Task: estimate the r²SCAN result for Al2 La1 Mg1 Pt2 (space group P-3m1).
Answer: heat of formation -1.1 eV per atom

Q: What does GGA-PBEsol give for Cu2 Fe1 Sc8 (space group C2/m)?
A: The heat of formation is -0.2 eV per atom.

Q: What does HSE give for Au1 Ga1 Mg6 (space group I4/mmm) (remark: doubtful: it includes the strain energy of another functional's geometry)?
A: The heat of formation is -0.2 eV per atom.

Task: estimate the GGA-PBEsol result for Ga1 Sb2 Ti5 (space group I4/mcm).
Answer: heat of formation -0.6 eV per atom

Task: estimate the r²SCAN result for Cd3 S2 Te4 Zn3 (space group Pm).
Answer: heat of formation -0.6 eV per atom

Q: What does GGA-PBEsol give for Hg3 S1 Se1 Te2 Zn1 (space group Fmm2)?
A: The heat of formation is -0.2 eV per atom.

Task: estimate the HSE result for Ba2 Pt3 (space group Cmce) (remark: doubtful: it includes the strain energy of another functional's geometry).
Answer: heat of formation -0.9 eV per atom

Q: What does LDA give for spinel tin nitride (remark: doubtful: it includes the strain energy of another functional's geometry)?
A: The heat of formation is -0.1 eV per atom.